First-principles data

| Formula | Symmetry | Theory | Remark | Formation energy per atom [eV atom⁻¹] | experiment |
|---|---|---|---|---|---|
| YbWO₄ | Cmmm, #65 | HSE | - | -2.37 | - |
| C40 TaSi2 | P6422 | GGA-PBEsol | - | -0.58 | formation enthalpy -116 kJ/mol, or -0.402 eV/atom (298 K) |
| Cs2Ag2SeTe | P-6m2 | HSE | - | -0.78 | - |
| W₂Ni | Cmmm, #65 | MACE-MPA-0 (machine-learned potential) | - | 0.13 | - |
| LaRuAsO | P4/nmm, #129 | r2SCAN+rVV10 | - | -2.11 | - |
| Ca₆Mg₃AgAu₂ | Cmmm, #65 | r²SCAN | - | -0.36 | - |
| Si₉C | R3m, #160 | vdW-DF3-opt1 | - | 0.18 | - |
| Nb2CP2 | C2/m | DFT-LDA | - | -0.62 | - |
| Hf₂VSSe₅ | P3m1, #156 | rVV10 | - | -1.10 | - |
| CaGe₂Zn₂ | I4/mmm, #139 | DFT-LDA | - | -0.37 | - |
| Mn₆AlGa₂Si₃ | Immm, #71 | GGA-PBEsol | - | -0.25 | - |
| VS | P-6m2 | HSE | doubtful: it includes the strain energy of another functional's geometry | -0.96 | VS (phase not stated): formation enthalpy -188 kJ/mol (298 K) |
| Sc₅Au | C2/m, #12 | r²SCAN | - | -0.27 | - |
| Hg₄Se₂STe | Amm2, #38 | r2SCAN+D3(BJ)-ATM | - | -0.21 | - |
| MoIr | Amm2, #38 | r2SCAN-L | doubtful: it includes the strain energy of another functional's geometry | -0.18 | - |
| MgCu2SnTe4 | I-42m | GGA-PBEsol | - | -0.27 | - |
| Hf2TaAl | P4/mmm | r²SCAN | - | -0.17 | - |
| Ag2Ga2SSe3 | R3m | MACE-MPA-0 (machine-learned potential) | doubtful: it includes the strain energy of another functional's geometry | -0.08 | - |
| Cs₂ZnSiTe₄ | I4̄2m, #121 | GGA-PBEsol | - | -0.59 | - |
| CaYAuAg | F4̄3m, #216 | rev-vdW-DF2 | - | -0.60 | - |
| Hf₂Cl₄IBr₃ | P1, #1 | r2SCAN+D3(BJ) | - | -1.92 | - |
| HfTaAsP | P6̄m2, #187 | rVV10 | doubtful: it includes the strain energy of another functional's geometry | -0.73 | - |
| CaMg₂S₃ | Immm, #71 | GGA-PBEsol | - | -1.69 | - |
| HfWGe2Si2 | P4mm | r²SCAN | - | -0.18 | - |
| Ir₂TiAl₄ | R3̄m, #166 | HSE | - | -0.95 | - |
| delafossite CuAlO₂ | R3̄m, #166 | WC | doubtful: it includes the strain energy of another functional's geometry | -2.14 | - |
| Ac4N2SeO2 | C2/m | r²SCAN | - | -2.25 | - |
| Zr₂MoWGe₄Si₄ | C222, #21 | DFT-LDA | doubtful: it includes the strain energy of another functional's geometry | -0.38 | - |
| In₄PBiSb₂ | Amm2, #38 | TM | - | 0.03 | - |
| BeZn₂CdSe₄ | P4̄2m, #111 | PET-OMAD-S+D3(BJ) (machine-learned potential) | - | -0.58 | - |
| In₄AsBi₃ | Pmm2, #25 | HSE | - | -0.12 | - |
| In3AlSb4 | P-43m | DFT-LDA | doubtful: it includes the strain energy of another functional's geometry | -0.12 | - |